Simulation summary

Compound & Case & Theory & Remark & Result \\
\hline
Cp adsorbed on Al/Sc-terminated Al3Sc(111) & - & rev-vdW-DF2 & - & total net Bader charge summed over the adsorbate atoms -0.59 e; adsorption-induced work function change at a coverage of one adsorbate per 1.16 nm² -0.31 eV; highest-frequency harmonic mode of the adsorbate 3134 cm⁻¹ \\
amorphous Al2O3 with 7.2 OH per 100 Å² of surface & diethyl disulfide adsorbed, surface cell area 1.11 nm², p = 10 Pa & transition-state theory on ωB97M-V//r2SCAN+rVV10 & not checked against measurements; one patch of a glass that a learned potential made; the slab has a lower form & log10 of the equilibrium site occupancy (fraction of sites) by the intact molecule at 250 °C, neglecting reactions -3.1 \\
W(110) (clean surface) & reaction Hf(OtBu)4 → C16H35HfO4* + H* (by C-H scission; Hf(OtBu)4 = tetrakis(tert-butoxo)hafnium) at a full inhibitor layer of pyridine (bound by pyridine → C5H4N* + ½ H2; 4.7 per nm²), less one molecule per cell,, surface cell area 1.48 nm², p = 10 Pa & transition-state theory on rev-vdW-DF2//r2SCAN+rVV10 & not checked against measurements; assumes that the H is carried off; the inhibitors move aside, over an unknown barrier; with estimated vibrations & lg(r_net / s⁻¹) per site, competing pathways excluded, T = 150 °C -10.6; lg(r_net / s⁻¹) per site, competing pathways excluded, T = 250 °C -10.0; lg(r_net / s⁻¹) per site, competing pathways excluded, T = 350 °C -9.6 \\
Cu(111) with an adatom & reaction CuCl* + pyridine(g) → CuCl(py)* (py = pyridine) at the added Cu atom (originally bonded to 3 Cu), 1.37 nm² cell & RPBE//r2SCAN+rVV10 & not checked against measurements & ligand uptake energy (negative = exothermic) -0.42 eV \\